r2SCAN+rVV10 gives the etch step (*Si)2(*SiH)Si(OH) + HF(g) + H2O(g) → (*Si)2SiF(OH) + *SiH2 + H2O(g) (HF breaking the Si-Si dimer bond, with H2O as the proton's relay) on half-OH, half-H terminated Si(100)-(2×1) surface (one of each per dimer, every OH on the same side of the row) (A = 1.18 nm² per surface cell) (remark: not checked against measurements) a total binding energy of the two co-adsorbed molecules before reaction (negative if bound) of -1.19 eV and a reaction energy from the separated reactants to the separated products of -1.52 eV. RPBE//r2SCAN+rVV10 gives the etch step (*O)3Si(NH2) + HF(g) + NH3(g) → (*O)2SiF(NH2) + *OH + NH3(g) (HF breaking the Si-O back bond, with NH3 as the proton's relay) on α-cristobalite SiO2(101) with 4.9 NH2 per nm² (1.63 nm² slab model) (remark: not checked against measurements; the surface is metastable, as it has a lower form) a total binding energy of the two coadsorbed reactants relative to the free molecules and surface (negative if bound) of -0.57 eV, a reaction energy from separated reactants to separated products of 0.47 eV, a ΔE on going from isolated reactants to isolated products at the preferred site among those tested of -0.13 eV and an energy of the adsorbed products relative to the separated reactants of 0.67 eV.